First-principles data

- cubic CuRu3 (Pm-3m): GGA-PBE (remark: doubtful: it includes the strain energy of another functional's geometry) energy of mixing from Cu and Ru in the Fm-3m structure 280.6 meV/atom